{"compound": "monoclinic AgSbS2", "space_group": "C2/c", "method": "r2SCAN+rVV10", "elastic shear modulus [GPa]": 12, "E [GPa]": 31}
{"compound": "RhBi2", "space_group": "Fm-3m", "method": "r2SCAN+D3", "elastic shear modulus [GPa]": 24, "E [GPa]": 66}
{"compound": "Cs2ZnPb", "space_group": "Cmcm", "method": "DFT (r2SCAN)", "elastic shear modulus [GPa]": 4, "E [GPa]": 10}
{"compound": "TlNbI3Br3", "space_group": "R3", "method": "r2SCAN+rVV10", "elastic shear modulus [GPa]": 5, "E [GPa]": 13}
{"compound": "MnPo", "space_group": "P63/mmc", "method": "DFT (r2SCAN)", "elastic shear modulus [GPa]": 20, "E [GPa]": 52}
{"compound": "Tl12CuIn13Se26", "space_group": "R3", "method": "DFT (r2SCAN)", "elastic shear modulus [GPa]": 17, "E [GPa]": 46}
{"compound": "MgSnAsP", "space_group": "Cc", "method": "DFT (r2SCAN)", "elastic shear modulus [GPa]": 27, "E [GPa]": 71}
{"compound": "B5CN4", "space_group": "I-4m2", "method": "DFT (r2SCAN)", "elastic shear modulus [GPa]": 368, "E [GPa]": 828}
{"compound": "RuSb4", "space_group": "P21/c", "method": "r2SCAN+rVV10", "elastic shear modulus [GPa]": 23, "E [GPa]": 62}
{"compound": "BaPb", "space_group": "Cmcm", "method": "DFT (r2SCAN)", "elastic shear modulus [GPa]": 15, "E [GPa]": 39}
{"compound": "VOF3", "space_group": "I41/a", "method": "DFT (r2SCAN)", "elastic shear modulus [GPa]": 15, "E [GPa]": 37}
{"compound": "TiP2O6S", "space_group": "Fdd2", "method": "r2SCAN+rVV10", "elastic shear modulus [GPa]": 51, "E [GPa]": 124}
{"compound": "Sc3Nb4C3N4", "space_group": "R-3m", "method": "DFT-PBEsol", "elastic shear modulus [GPa]": 193, "E [GPa]": 468}
{"compound": "AgCuHgZnBr6", "space_group": "C2", "method": "r2SCAN+rVV10", "elastic shear modulus [GPa]": 5.6, "E [GPa]": 15.4}
{"compound": "Zr2CN", "space_group": "P63/mmc", "method": "DFT-PBEsol", "elastic shear modulus [GPa]": 178, "E [GPa]": 432}
{"compound": "CoNi2Si6", "space_group": "Cmcm", "method": "DFT-PBEsol", "elastic shear modulus [GPa]": 83, "E [GPa]": 215}
{"compound": "LuB3C", "space_group": "P4/mbm", "method": "DFT (r2SCAN)", "elastic shear modulus [GPa]": 117, "E [GPa]": 297}
{"compound": "HgCd2ZnSe4", "space_group": "I-4", "method": "r2SCAN+rVV10", "elastic shear modulus [GPa]": 17, "E [GPa]": 46}
{"compound": "alpha-B2O3", "space_group": "P3121", "method": "DFT (r2SCAN)", "elastic shear modulus [GPa]": 50, "E [GPa]": 114, "observed": "B2O3 (amorphous): shear modulus 6.4 GPa (solid-like (unrelaxed) modulus of the glass), Young's modulus 17 GPa"}
{"compound": "MgMnB4", "space_group": "Cmmm", "method": "DFT (r2SCAN)", "elastic shear modulus [GPa]": 169, "E [GPa]": 392}
{"compound": "GeSiSe3", "space_group": "C2/m", "method": "r2SCAN+rVV10", "elastic shear modulus [GPa]": 16, "E [GPa]": 40}
{"compound": "MgMn(CN2)2", "space_group": "R-3m", "method": "DFT (r2SCAN)", "elastic shear modulus [GPa]": 31, "E [GPa]": 85}
{"compound": "orthorhombic ZnGeN2", "method": "r2SCAN+rVV10", "elastic shear modulus [GPa]": 103, "E [GPa]": 262}
{"compound": "ScV5C6", "space_group": "C2/m", "method": "DFT (r2SCAN)", "elastic shear modulus [GPa]": 204, "E [GPa]": 495}